tetragonal HfZr$_{3}$CN$_{3}$ (space group I4mm); PET-OMAD-S (machine-learned potential); shear modulus (Hill average): 147.2 GPa; Young's modulus (Hill average): 365.7 GPa; elastic constant C11: 521.3 GPa; elastic constant C12: 93.36 GPa; elastic constant C13: 97.98 GPa; elastic constant C33: 503.7 GPa
rhombohedral ordered SnS$_{1.25}$Se$_{0.75}$ (space group R3m); MACE-MPA-0 (machine-learned potential); shear modulus (Hill average): 22.47 GPa; Young's modulus (Hill average): 55.41 GPa; elastic constant C11: 69.16 GPa; elastic constant C12: 20.65 GPa; elastic constant C13: 14.81 GPa; elastic constant C33: 72.14 GPa
monoclinic MgZn$_{2}$Cd$_{3}$O$_{6}$ (space group C2); SevenNet-0+D3(BJ) (machine-learned potential); shear modulus (Hill average): 25.66 GPa; Young's modulus (Hill average): 71.65 GPa; highest zone-centre vibration of the computed cell: 499.7 cm⁻¹; energy of mixing from MgZn5O6 and MgCd5O6 in the C2 structure: 15.83 meV/atom
rhombohedral ScAl$_{3}$Ga$_{4}$O$_{12}$ (space group R3); SevenNet-l3i5 (machine-learned potential); shear modulus (Hill average): 92.35 GPa; Young's modulus (Hill average): 240.7 GPa; highest zone-centre vibration of the computed cell: 707.7 cm⁻¹; energy of mixing from AlGaO3 and ScGaO3 in the R-3 structure: 21.58 meV/atom; Poisson's ratio (Hill average): 0.303; longitudinal speed of sound in a polycrystal: 8.032 km/s
WSiC2 (space group P3m1); PET-MAD-S 1.6 (machine-learned potential); shear modulus (Hill average): 92.49 GPa; Young's modulus (Hill average): 245.3 GPa; elastic constant C11: 383.1 GPa; elastic constant C12: 150.2 GPa; elastic constant C13: 138.5 GPa; elastic constant C33: 508.0 GPa
Co5NiCu2 (space group P2/m); EAM (force field); shear modulus (Hill average): 64.18 GPa; Young's modulus (Hill average): 169.7 GPa; highest zone-centre vibration of the computed cell: 311.7 cm⁻¹; energy of mixing from Ni3Cu and Co3Cu in the R-3m structure: 0.564 meV/atom
cubic antiperovskite Ca3GeO (space group Pm-3m); DFT-LDA (remark: doubtful); shear modulus (Hill average): 56.78 GPa; Young's modulus (Hill average): 134.5 GPa; elastic constant C11: 147.8 GPa; elastic constant C12: 32.74 GPa; elastic constant C44: 56.30 GPa; Poisson's ratio (Hill average): 0.185
rhombohedral Zr$_{3}$WTiC$_{5}$ (space group R3m); SevenNet-l3i5 (machine-learned potential); shear modulus (Hill average): 146.1 GPa; Young's modulus (Hill average): 368.3 GPa; elastic constant C11: 445.0 GPa; elastic constant C12: 153.2 GPa; elastic constant C13: 178.2 GPa; elastic constant C33: 400.5 GPa
trigonal VSiC$_{2}$ (space group P3m1); SevenNet-0 (machine-learned potential); shear modulus (Hill average): 53.42 GPa; Young's modulus (Hill average): 146.7 GPa; elastic constant C11: 273.1 GPa; elastic constant C12: 144.6 GPa; elastic constant C13: 152.4 GPa; elastic constant C33: 298.3 GPa
Mn2CoPtNi12 (space group I4/mmm); MACE-MPA-0 (machine-learned potential); shear modulus (Hill average): 94.08 GPa; Young's modulus (Hill average): 243.5 GPa; highest zone-centre vibration of the computed cell: 263.8 cm⁻¹; energy of mixing from MnCoNi6 and MnPtNi6 in the P4/mmm structure: 4.997 meV/atom
tetragonal ThGeSe (space group I4/mmm); PET-OMat-S (machine-learned potential); shear modulus (Hill average): 56.01 GPa; Young's modulus (Hill average): 138.4 GPa; elastic constant C11: 162.3 GPa; elastic constant C12: 50.34 GPa; elastic constant C13: 53.12 GPa; elastic constant C33: 147.9 GPa
monoclinic PbSi$_{3}$Sn$_{4}$ (space group Cm); PET-OMat-S (machine-learned potential); shear modulus (Hill average): 26.51 GPa; Young's modulus (Hill average): 66.16 GPa; highest zone-centre vibration of the computed cell: 323.5 cm⁻¹; energy of mixing from SiSn and PbSn in the Cm structure: 62.60 meV/atom
monoclinic ordered ZnSn$_{0.5}$Ge$_{0.5}$O$_{3}$ (space group C2/m); DFT (PBEsol); shear modulus (Hill average): 69.72 GPa; Young's modulus (Hill average): 176.8 GPa; highest zone-centre vibration of the computed cell: 727.1 cm⁻¹; energy of mixing from ZnSnO3 and ZnGeO3 in the C2/m structure: 7.057 meV/atom; Poisson's ratio (Hill average): 0.268; longitudinal speed of sound in a polycrystal: 6.030 km/s
orthorhombic ordered In$_{0.75}$Ga$_{0.25}$As$_{0.5}$Sb$_{0.5}$ (space group Pmm2); PET-MAD-S 1.6 (machine-learned potential); shear modulus (Hill average): 24.56 GPa; Young's modulus (Hill average): 63.28 GPa; Poisson's ratio (Hill average): 0.288; Vickers hardness (empirical estimate): 3.709 GPa; longitudinal speed of sound in a polycrystal: 3.848 km/s; transverse speed of sound in a polycrystal: 2.099 km/s
rhombohedral VCrTe$_{3}$ (space group R$\bar{3}$); PET-OMat-S (machine-learned potential); shear modulus (Hill average): 23.30 GPa; Young's modulus (Hill average): 60.20 GPa; elastic constant C11: 78.24 GPa; elastic constant C12: 41.75 GPa; elastic constant C13: 29.87 GPa; elastic constant C33: 75.42 GPa
monoclinic Ag$_{3}$In$_{2}$BiO$_{6}$ (space group C2/m); MACE-MPA-0 (machine-learned potential); shear modulus (Hill average): 26.49 GPa; Young's modulus (Hill average): 72.53 GPa; highest zone-centre vibration of the computed cell: 503.9 cm⁻¹; energy of mixing from AgInO2 and AgBiO2 in the R-3m structure: 4.358 meV/atom; Poisson's ratio (Hill average): 0.369; longitudinal speed of sound in a polycrystal: 4.212 km/s
Ga3Al5Sb2As6 (space group Cm); PET-OMat-S+D3(BJ) (machine-learned potential); shear modulus (Hill average): 36.69 GPa; Young's modulus (Hill average): 92.70 GPa; highest zone-centre vibration of the computed cell: 366.4 cm⁻¹; energy of mixing from Ga3Al5Sb8 and Ga3Al5As8 in the Cm structure: 13.43 meV/atom; Poisson's ratio (Hill average): 0.263; Vickers hardness (empirical estimate): 5.541 GPa
orthorhombic CoCuAl$_{2}$ (space group Cmme); MACE-MPA-0 (machine-learned potential); shear modulus (Hill average): 81.86 GPa; Young's modulus (Hill average): 208.4 GPa
monoclinic In$_{4}$Al$_{2}$P$_{3}$As$_{3}$ (space group Cm); PET-OMat-S (machine-learned potential); shear modulus (Hill average): 31.42 GPa; Young's modulus (Hill average): 79.97 GPa; highest zone-centre vibration of the computed cell: 385.6 cm⁻¹; Poisson's ratio (Hill average): 0.273; Vickers hardness (empirical estimate): 4.744 GPa; longitudinal speed of sound in a polycrystal: 4.757 km/s
orthorhombic Mg$_{3}$Cu$_{2}$Ag$_{3}$ (space group C222); EAM (force field) (remark: doubtful: it relaxed to a cell whose proportions differ from the given one's by over 8%); shear modulus (Hill average): 22.68 GPa; Young's modulus (Hill average): 62.42 GPa; highest zone-centre vibration of the computed cell: 369.8 cm⁻¹; energy of mixing from Mg3Cu5 and Mg3Ag5 in the C222 structure: 3.598 meV/atom; Poisson's ratio (Hill average): 0.376; longitudinal speed of sound in a polycrystal: 4.310 km/s
cubic Co$_{3}$Fe (space group Pm$\bar{3}$m); PET-OMat-S (machine-learned potential); shear modulus (Hill average): 76.09 GPa; Young's modulus (Hill average): 200.5 GPa; elastic constant C11: 234.8 GPa; elastic constant C12: 156.7 GPa; elastic constant C44: 118.7 GPa; Poisson's ratio (Hill average): 0.317
orthorhombic Si$_{3}$GeSn$_{2}$ (space group Imm2); PET-OMAD-S (machine-learned potential); shear modulus (Hill average): 31.30 GPa; Young's modulus (Hill average): 80.46 GPa; Poisson's ratio (Hill average): 0.285; Vickers hardness (empirical estimate): 4.726 GPa; longitudinal speed of sound in a polycrystal: 4.872 km/s; transverse speed of sound in a polycrystal: 2.670 km/s
Pb4SeS3 (space group Pm-3m); WC; shear modulus (Hill average): 32.78 GPa; Young's modulus (Hill average): 83.16 GPa; energy of mixing from PbS and PbSe in the Fm-3m structure: 11.27 meV/atom; Poisson's ratio (Hill average): 0.268; longitudinal speed of sound in a polycrystal: 3.660 km/s; transverse speed of sound in a polycrystal: 2.060 km/s
Pb2GeSi9C12 (space group P3m1); PET-MAD-S 1.6 (machine-learned potential); shear modulus (Hill average): 145.9 GPa; Young's modulus (Hill average): 350.5 GPa; highest zone-centre vibration of the computed cell: 831.7 cm⁻¹; energy of mixing from PbSi3C4 and GeSi3C4 in the P-43m structure: 3.974 meV/atom; Poisson's ratio (Hill average): 0.201; longitudinal speed of sound in a polycrystal: 8.619 km/s